Ge2SiN4 [P21/m], (010) biaxial strain, ε = -2.4%; PBE; calculated band gap: 2.8 eV
SnO2 (tin dioxide) [I41/amd], in the TiO2 lattice; HSE03; calculated band gap: 5.0 eV [measured: unstrained SnO2 (phase not stated): band gap 3.6 eV (macroscopic bulk)]
2H-MoTe2 [P63/mmc], +2% biaxial strain in the (0001) plane; HSE06@PBE; calculated band gap: 1.0 eV [measured: unstrained MoTe2 (2H, P63/mmc): band gap 1.0 eV (indirect, bulk)]
YSc2AlN4 [Pmm2]; r²SCAN; calculated band gap: 0.7 eV
Zr2SnCaO6 [P4/mmm]; HSE06; calculated band gap: 3.7 eV
ZnIr [P63/mmc], in the IrSn lattice; PBE; calculated band gap: 0.0 eV
Be2Zn3S4Se [R3m]; PBE; calculated band gap: 2.8 eV
ZnCd2MgO4 [P3m1]; HSEsol; calculated band gap: 1.4 eV
LuRbSe2 [R-3m], applied [11-20]–[1-100] shear of +2.25%; HSE06@PBE; calculated band gap: 2.8 eV
GeSi2O6 [C2], uniaxially strained by +1.2% along [001]; HSE06@PBE; calculated band gap: 6.7 eV
rocksalt lead selenide [Fm-3m]; GW (G₀W₀@PBE); calculated band gap: 0.6 eV [measured: band gap 0.26 eV (NaCl type, at L)]
V4BiLiO12 [P-1], pressure: 7.5 GPa; PBEsol; calculated band gap: 1.2 eV
Sb2Te3 (antimony telluride) [Immm]; r²SCAN; calculated band gap: 0.0 eV [measured: Sb2Te3 (phase not stated): band gap 0.3 eV (approximate value, p-type)]
InSbS2 [P-6m2]; HSE06; calculated band gap: 0.0 eV
lithium niobate-type zinc metagermanate, (0001) biaxial strain, ε = -1%; HSE06@PBE; calculated band gap: 3.6 eV
TiCsBr3 [P63/mmc], (0001) biaxial strain, ε = +3%; r²SCAN; calculated band gap: 0.0 eV